First-principles data

We ran r2SCAN on the Ni$_2$ZrSb (0001) surface (P6$_3$/mmc, No. 194) (terminated by a half-occupied layer of Sb over Ni) and found that its work function is 4.87 eV.